crystal & symmetry & system & method & remark & result & lab value \\
\hline
MgO$_2$Zn & P4/mmm & neutral $\mathrm{Va_{Zn}}$ defect, supercell size: 32 atoms & hybrid DFT (HSE06) & - & computed widest gap near the Fermi level 3.048 eV; computed gap between filled and empty levels 0.000 eV; largest spin moment on one atom 0.180 μB & Mg0.5Zn0.5O (alloy): band gap 4.5 eV (film, metastable solid solution) \\
BiLi$_2$NbO$_6$ & R3 & $\mathrm{Hf_{Nb}}$ defect, site fraction 1/4 & DFT (r2SCAN) & - & computed widest gap near the Fermi level 1.904 eV; computed gap between filled and empty levels 0.000 eV & - \\
GeS$_2$Se$_4$Sn$_2$ & - & $\mathrm{As_{Se}}$ defect (site 1 of 4) in a sheet, 25% As substitution & hybrid DFT (HSE06) & doubtful & computed widest gap near the Fermi level 0.367 eV; net spin moment of the cell 0.000 μB; largest spin moment on one atom 0.000 μB & - \\
NiBi2TiS6 & R3 & Hg substituting for Bi (site 2 of 2), 1 in 8 & hybrid DFT (HSE06) & not the ground state & computed widest gap near the Fermi level 1.099 eV; computed gap between filled and empty levels 0.000 eV; net spin moment of the cell 7 μB; largest spin moment on one atom 1.495 μB & - \\